With PBE, we obtain for ordered SnS0.5Se0.5 [R-3m] (on the lattice of Pb2SSe) a frequency of the lowest Γ-point optical mode (negative values denote imaginary frequencies) of -84.56 cm^-1.

Calculations on anatase (titanium dioxide) (-1% uniaxial strain along [110]) with PBE yield a frequency of the lowest Γ-point optical mode (negative values denote imaginary frequencies) of 121.2 cm^-1.

Calculations on AuCu3O2 [R-3m] with SevenNet-l3i5 (machine-learned potential) yield a frequency of the lowest Γ-point optical mode (negative values denote imaginary frequencies) of 57.45 cm^-1.

With rVV10, we obtain for ZrPtS4 [C2/m] (+1.6% uniaxial strain along [001], other dimensions held) a frequency of the lowest Γ-point optical mode (negative values denote imaginary frequencies) of -109.4 cm^-1.

Calculations on ordered Ge0.25Si0.75 [R3m] with PBE yield a frequency of the lowest Γ-point optical mode (negative values denote imaginary frequencies) of 95.60 cm^-1.

Calculations on SiGe [R3m] with PBEsol yield a frequency of the lowest Γ-point optical mode (negative values denote imaginary frequencies) of 81.98 cm^-1.

Calculations on CsYF4 [R-3m] with PBEsol yield a frequency of the lowest Γ-point optical mode (negative values denote imaginary frequencies) of 59.46 cm^-1, an average ε∞ of 2.421, an orientationally averaged refractive index in the long-wavelength limit of 1.556 and an extraordinary minus ordinary refractive index of 0.019.

With PBEsol, we obtain for ordered Hf0.5Zr0.5O2 [P-4m2] (+1.5% biaxial strain in the (001) plane) a frequency of the lowest Γ-point optical mode (negative values denote imaginary frequencies) of 53.45 cm^-1 and an average ε∞ of 5.385.